Computed values

Task: estimate the harmonic transition-state theory on r²SCAN+rVV10//rev-vdW-DF2 result for the reaction Ru(C2H5)Cp(CO)2* + H* → RuCp(CO)2* + C2H6* on Ru(0001) precovered with 7.5 H per nm² (slab area 1.59 × 10⁻¹⁴ cm² per cell) (remark: the same calculation in rev-vdW-DF2 missed its lab check on clean surfaces' barriers; the path may rise further; only an estimate, as no saddle converged; may be too fast, as any rise to the separated fragments isn't counted).
Answer: log10 of the forward rate constant in s⁻¹ (200 °C, per site at unit coverages) 0.7, log10 of the forward rate constant in s⁻¹ (300 °C, per site at unit coverages) 3.0 and log10 of the forward rate constant in s⁻¹ (400 °C, per site at unit coverages) 4.6

Task: estimate the harmonic transition-state theory on r²SCAN+rVV10//rev-vdW-DF2 result for the decomposition AlH2(CH3)* → AlH(CH3)* + H* over Al-terminated γ-TiAl(110) (remark: the same calculation in rev-vdW-DF2 missed its lab check on barriers; the slab's lower magnetic state isn't used).
Answer: log10 of the forward rate constant in s⁻¹ (200 °C) 12.4, log10 of the forward rate constant in s⁻¹ (300 °C) 12.4, log10 of the forward rate constant in s⁻¹ (400 °C) 12.4, log10 of the backward rate constant in s⁻¹ (300 °C, per site at unit coverages) 8.5 and log10 of the reaction probability per collision from the gas (300 °C) 0.0